1. Sb2SeTe2 (P-1), neutral Se-on-Te antisite (site 3 of 3), 30-atom cell: GGA-PBEsol theoretical ε(lowest unoccupied) − ε(highest occupied) 0.117 eV
2. Sb<sub>3</sub>Te<sub>2</sub>S (P-3m1), Bi replacing Sb (site 2 of 3), 1 in 18: DFT-LDA (remark: doubtful: the k-points may have missed a band edge, or a crossing of bands) theoretical ε(lowest unoccupied) − ε(highest occupied) 0.168 eV